First-principles data

ordered Ge0.25Si0.75O2 (space group Pmm2, No. 25); DFT-PBEsol; relative energy vs. Immm ordering 3.186 meV per atom
ordered Ge0.75Si0.25O2 (space group Pmmm, No. 47); MACE-MPA-0 (machine-learned potential); relative energy vs. Immm ordering 10.71 meV per atom
ZrTa2C3 (space group C2/c); DFT (r2SCAN) (remark: doubtful: it includes the strain energy of another functional's geometry); relative energy vs. Immm ordering -0.404 meV per atom
Ta2VC3 (space group C2/m), C2/m order; SCAN (remark: doubtful: it includes the strain energy of another functional's geometry); relative energy vs. Immm ordering -1.127 meV per atom
ordered Sn0.75Si0.25O2 (space group Pmm2, No. 25); PBE+D3(BJ) (remark: doubtful: it includes the strain energy of another functional's geometry); relative energy vs. Immm ordering 22.57 meV per atom